Calculated properties

We ran rev-vdW-DF2 on Cs2SbOF5 in I4mm, No. 107 and found that its computed energy separation between the highest filled and lowest empty states is 2.457 eV. We ran WC on a neutral Ta-on-As antisite (next to 4 As, 4 Ta and 1 V) in TaVSi2As2 in P4mm (24-atom cell) and found that its DOS near EF (about ±0.4 eV) is 0.364 states/eV per atom. We ran GGA-PBEsol on Zr_Bi in β-CsBiS2 (1 in 8) and found that its average distance from the dopant site to its 5 nearest neighbors is 2.509 angstrom and its per-atom volume change ΔV/V0 is 1.101 %. When Ta2VO6 in P-31m is calculated with HSE, the largest on-site spin moment is 2.648 μB.